According to PBEsol, Nb$_3$Al$_2$ [P4/mbm] (under an applied pressure of 20 GPa) has a calculated E$_g$ of 0.00 eV. At the RPA@r²SCAN level, AsSb [P2$_1$/m] shows an E$_{form}$ of 0.07 eV per atom. According to PBEsol+SOC, Mo$_3$Ge [P6$_3$/mmc] has a density of states within about 0.2 eV of the Fermi energy of 0.669 states/eV per atom. According to PBEsol, MoMnIrGe [F$\bar{4}$3m] (-2% uniaxial deformation along [001]) (remark: doubtful) has a density ρ of 12.70 g/cm^3, an average nearest-neighbor distance of 2.604 Å, a distance from iridium to the closest atom in its first coordination shell of 2.604 Å, a distance from Ir to its farthest first-shell neighbor of 2.604 Å and a mean lateral strain ε$_{lat}$ of 0.735 %. At the GAM level, CoNiV2Sb4 [P312] (remark: doubtful: it includes the strain energy of another functional's geometry) shows an E$_{form}$ of 0.23 eV per atom. At the rVV10 level, ZrTeFI [R3m] shows a lowest ω$_{opt}$(Γ) (< 0 if imaginary) of 73.78 cm⁻¹. At the r²SCAN+D3(BJ) level, 1T-Nb$_2$CS$_2$ ([1$\bar{1}$00]–[0001] shear strain: +2.25%) shows a density of states within about 0.2 eV of the Fermi energy of 0.288 states/eV per atom, a strain energy E$_s$ of 0.585 meV/atom and a tangential stress of 0.523 GPa. According to PET-OMat-S (machine-learned potential), InBP$_2$ [P3m1] has a K$_0$ of 84 GPa. According to rMGGAC, La$_2$PdAs$_2$ [P6$_3$/mmc] (under biaxial strain of +3% in the (0001) plane) has a density of states within about 0.2 eV of the Fermi energy of 0.094 states/eV per atom. According to SCAN+rVV10, MgHg$_2$Se$_3$ [P$\bar{3}$m1] has an E$_{form}$ of -0.45 eV per atom. According to HSE03, TiAgCu2 [Pmm2] (on the lattice of CoAgCu2) (remark: doubtful) has a density of states within about 0.2 eV of the Fermi energy of 0.372 states/eV per atom. At the HSE06+BSE level, Zr$_3$TiO$_8$ [P$\bar{4}$3m] (under biaxial strain of -2.4% in the (001) plane) shows a binding energy E$_b$ of the lowest-energy direct exciton of 0.617 eV, a lowest bright exciton energy of 4.739 eV and a RI at 589 nm (incl. excitons) of 2.356. According to PET-OMat-S (machine-learned potential), Mg$_3$La$_3$CoPd$_2$ [P$\bar{6}$2m] has a lowest ω$_{opt}$(Γ) (< 0 if imaginary) of 73.11 cm⁻¹. According to MACE-MPA-0+D3(BJ) (machine-learned potential), Li$_2$SrCaMg$_2$Si$_2$N$_6$ [C2] has a V/N of 11.8 Å^3/atom. According to PBEsol, VNb2CN2 [P-3m1] has an E$_{form}$ of -0.99 eV per atom. According to HSE06, cubic Mg$_2$Ge (-1% uniaxial deformation along [001]) has a V/N of 21.4 Å^3/atom.